Simulation summary

formula; symmetry; functional; density of states within about 0.4 eV of the Fermi level [states/eV per atom]
Cu1 Mo1 Ni2; P4/mmm, no. 123; vdW-DF3-opt1; 0.814